## clean TiN (100) facet, Mo(CO)6 adsorbed on a full inhibitor layer of trimethoxy(phenyl)silane (bound by SiPh(OMe)3 → SiC8H11O2* + CH3O*; 1.1 per nm²), less one molecule per cell,, 1.78 nm² cell
rev-vdW-DF2//r2SCAN+rVV10 results
remark: not checked against measurements; its electronic state is in doubt
molecular adsorption energy (negative if bound): -1.44 eV

## clean W(110) surface, MoCl5 adsorbed on a full inhibitor layer of butanethiol (bound by BuSH → C4H9S* + ½ H2; 6.1 per nm²), less one molecule per cell,, 1.48 nm² cell
optB88-vdW//r2SCAN+rVV10 results
remark: not checked against measurements; it binds more strongly between the inhibitors; the adsorbed precursor is ionized, so this holds only at about one per cell; the reference layer relaxed to a lower form
molecular adsorption energy (negative if bound): -2.05 eV

## chlorinated monoclinic HfO2(-111) surface with 2.3 terminal and 6.9 bridging Cl atoms per nm², tricarbonyl(trimethylenemethane)ruthenium adsorbed, 1.31 nm² cell
HSE06-D3(BJ)//r2SCAN+rVV10 results
remark: not checked against measurements; includes the strain of a crowded layer
molecular adsorption energy (negative if bound): -0.62 eV

## amorphous SiO2 with 4.1 OH per nm², trimethylgallium adsorbed on a full inhibitor layer of (dimethylamino)trimethylsilane (bound by SiMe3(NMe2) + H* → SiC3H9* + C2H7N; 2.8 per nm²), less one molecule per cell,, 1.45 nm² cell
optB88-vdW//r2SCAN+rVV10 results
remark: not checked against measurements; one patch of a glass that a learned potential made; the slab has a lower form
molecular adsorption energy (negative if bound): -0.69 eV

## clean Ru(0001) surface, dicobalt hexacarbonyl tert-butylacetylene adsorbed on a full inhibitor layer of butanethiol (bound by BuSH → C4H9S* + ½ H2; 5.7 per nm²), 1.57 nm² cell
optB88-vdW//r2SCAN+rVV10 results
remark: not checked against measurements
molecular adsorption energy (negative if bound): -0.92 eV

## clean Cu(111) surface, RuO4 adsorbed on a full inhibitor layer of butyl(dimethylamino)dimethylsilane (bound by SiMe2(nBu)(NMe2) → SiC8H20N* + ½ H2; 1.3 per nm²), 1.48 nm² cell
rev-vdW-DF2//r2SCAN+rVV10 results
remark: not checked against measurements
molecular adsorption energy (negative if bound): -3.01 eV